aqueous [As(C6H4O2)2(OH)2]⁻ (octahedral, singlet, ligand bound by 4 phenolic O; ligand, in any protonation state: catecholate) was studied in B3LYP-D4/C-PCM with 12 explicit outer waters, where its average of the As–O(Ar) bond lengths equals 1.889 Å, its ⟨r(As–O_OH)⟩ equals 1.794 Å, its total number of HBs donated to the outer solvating waters equals 2 and its no. of H-bonds accepted from outer H₂O equals 6.